First-principles data

[AFQMC on cohesion (against r2SCAN)] antifluorite sodium oxide: cohesive energy correction ΔE_coh from AFQMC = 0.04 eV atom⁻¹
[AFQMC on cohesion (against r2SCAN+rVV10)] Cs₂SiI₆ (space group #225): cohesive energy correction ΔE_coh from AFQMC = 0.01 eV atom⁻¹
[AFQMC on cohesion (against r2SCAN)] InKO₂ (space group #166): cohesive energy correction ΔE_coh from AFQMC = 0.04 eV atom⁻¹
[AFQMC on cohesion (against r2SCAN+rVV10)] Mg₂CaP₂ (space group #164): cohesive energy correction ΔE_coh from AFQMC = -0.21 eV atom⁻¹
[AFQMC on cohesion (against r2SCAN)] MgSiAsP (space group I212121): cohesive energy correction ΔE_coh from AFQMC = 0.02 eV atom⁻¹
[AFQMC on cohesion (against r2SCAN)] Li3OCl (space group Pm-3m): cohesive energy correction ΔE_coh from AFQMC = 0.08 eV atom⁻¹
[AFQMC on cohesion (against r2SCAN)] TeO3 (space group R-3c): cohesive energy correction ΔE_coh from AFQMC = -0.07 eV atom⁻¹
[AFQMC on cohesion (against r2SCAN)] BaBe2N2 (space group I4/mcm): cohesive energy correction ΔE_coh from AFQMC = -0.12 eV atom⁻¹
[AFQMC on cohesion (against r2SCAN)] KCaAsO4 (space group Cmcm): cohesive energy correction ΔE_coh from AFQMC = -0.01 eV atom⁻¹
[AFQMC on cohesion (against r2SCAN)] SrLi₂SiTe₄ (space group #121): cohesive energy correction ΔE_coh from AFQMC = 0.07 eV atom⁻¹
[AFQMC on cohesion (against r2SCAN)] Al₂SiS (space group #122): cohesive energy correction ΔE_coh from AFQMC = 0.06 eV atom⁻¹
[AFQMC on cohesion (against r2SCAN)] SnHgLi₂Te₄ (space group #121): cohesive energy correction ΔE_coh from AFQMC = 0.09 eV atom⁻¹
[AFQMC on cohesion (against r2SCAN)] chalcopyrite zinc germanium phosphide: cohesive energy correction ΔE_coh from AFQMC = 0.06 eV atom⁻¹
[AFQMC on cohesion (against r2SCAN+rVV10)] hexagonal magnesium boron nitride: cohesive energy correction ΔE_coh from AFQMC = -0.21 eV atom⁻¹
[AFQMC on cohesion (against r2SCAN)] CdBeSi₂P₄ (space group #121): cohesive energy correction ΔE_coh from AFQMC = 0.08 eV atom⁻¹
[AFQMC on cohesion (against r2SCAN)] chalcopyrite BeGeP₂: cohesive energy correction ΔE_coh from AFQMC = 0.06 eV atom⁻¹